{"formula": "C3 Si2 Sn1", "sg": "P3m1, trigonal", "case": "constrained to the GeSi2C3 lattice", "xc": "DFT (PBEsol)", "mean distance to the closest neighbouring atom [Å]": 1.856, "average distance from the Sn site to its 4 nearest neighbors [Å]": 2.032}
{"formula": "LiZnAs", "sg": "F-43m", "case": "on the lattice of LiZnP", "xc": "DFT (PBE)", "mean distance to the closest neighbouring atom [Å]": 2.490, "average distance from the As site to its 8 nearest neighbors [Å]": 2.490}
{"formula": "zinc metasilicate (ZnSiO3)", "sg": "R32, rhombohedral", "case": "+2% (0001) biaxial strain, out-of-plane dimension fixed", "xc": "DFT (PBEsol)", "mean distance to the closest neighbouring atom [Å]": 1.858, "d_min(O–first shell) [Å]": 1.808, "longest O–neighbour distance in the first coordination sphere [Å]": 1.973}
{"formula": "Ga3 In1 S4", "sg": "P3m1, trigonal", "case": "constrained to the InGa3Se4 lattice", "xc": "PBE+D3(BJ)", "mean distance to the closest neighbouring atom [Å]": 2.453, "average distance from the S site to its 3 nearest neighbors [Å]": 2.453}
{"formula": "Ge1 O8 Si2 Zr1", "sg": "P2/m, monoclinic", "case": "+2% (100) biaxial strain, out-of-plane dimension fixed", "xc": "DFT (PBE)", "mean distance to the closest neighbouring atom [Å]": 1.873, "d_min(Si–first shell) [Å]": 1.827, "longest Si–neighbour distance in the first coordination sphere [Å]": 1.885}
{"formula": "Te4 Ti1 W1", "case": "2D sheet", "xc": "DFT (PBEsol)", "mean distance to the closest neighbouring atom [Å]": 2.725, "vertical height h between the lowest and highest atoms [Å]": 3.773, "unit cell dimension a [Å]": 3.474, "unit-cell parameter b [Å]": 6.261, "average distance from the Ti site to its 6 nearest neighbors [Å]": 2.757}
{"formula": "Co", "sg": "Fm-3m", "xc": "DFT (PBEsol)", "mean distance to the closest neighbouring atom [Å]": 2.450, "unit cell dimension a [Å]": 3.464, "average distance from the Co site to its 12 nearest neighbors [Å]": 2.450, "experimental value": "a = 3.545 Å (fcc, bulk)"}
{"formula": "Mo1 Zn3", "sg": "Pm-3m, cubic", "case": "constrained to the TiZn3 lattice", "xc": "DFT (PBE)", "mean distance to the closest neighbouring atom [Å]": 2.773, "average distance from the Mo site to its 12 nearest neighbors [Å]": 2.773}
{"formula": "Ge1 Zn5", "sg": "R32, rhombohedral", "case": "constrained to the Zn5Sb lattice", "xc": "DFT (PBE)", "mean distance to the closest neighbouring atom [Å]": 2.655, "average distance from the Ge site to its 6 nearest neighbors [Å]": 2.720}
{"formula": "HfTi3Si8", "sg": "Imm2", "case": "+1.5% shear strain between [001] and [010]", "xc": "DFT (PBE)", "mean distance to the closest neighbouring atom [Å]": 2.514, "d_min(Hf–first shell) [Å]": 2.666, "longest Hf–neighbour distance in the first coordination sphere [Å]": 2.902}
{"formula": "Al1 Ga2 P3", "sg": "Imm2, orthorhombic", "case": "constrained to the Ga2AlAs3 lattice", "xc": "DFT (PBE)", "mean distance to the closest neighbouring atom [Å]": 2.482, "average distance from the P site to its 4 nearest neighbors [Å]": 2.488}
{"formula": "PbBi2Se4", "case": "sheet, +2% uniaxial strain in its plane, at right angles to a shortest lattice vector", "xc": "r2SCAN meta-GGA", "mean distance to the closest neighbouring atom [Å]": 2.946, "vertical height h between the lowest and highest atoms [Å]": 10.52, "d_min(Pb–first shell) [Å]": 3.062, "longest Pb–neighbour distance in the first coordination sphere [Å]": 3.073, "transverse in-plane strain ε_trans [%]": -0.504}
{"formula": "As4 Cs4 Ga1 V1", "sg": "I222, orthorhombic", "case": "-3.6% (010) biaxial strain, out-of-plane dimension fixed", "xc": "DFT (PBEsol)", "mean distance to the closest neighbouring atom [Å]": 2.766, "d_min(As–first shell) [Å]": 2.360, "longest As–neighbour distance in the first coordination sphere [Å]": 2.465}
{"formula": "L10-ordered IrMn", "case": "+2.4% (110) biaxial strain, out-of-plane dimension fixed", "xc": "DFT (PBE)", "mean distance to the closest neighbouring atom [Å]": 2.662, "d_min(Mn–first shell) [Å]": 2.662, "longest Mn–neighbour distance in the first coordination sphere [Å]": 2.742}
{"formula": "Hf2Se3S", "case": "sheet", "xc": "DFT (PBEsol)", "mean distance to the closest neighbouring atom [Å]": 2.600, "vertical height h between the lowest and highest atoms [Å]": 3.183, "unit cell dimension a [Å]": 7.350, "average distance from the Hf site to its 6 nearest neighbors [Å]": 2.622}
{"formula": "C4 Ti5 W3", "sg": "R3m, rhombohedral", "case": "+1% (0001) biaxial strain, out-of-plane dimension fixed", "xc": "DFT (PBEsol)", "mean distance to the closest neighbouring atom [Å]": 2.103, "d_min(Ti–first shell) [Å]": 2.077, "longest Ti–neighbour distance in the first coordination sphere [Å]": 2.115}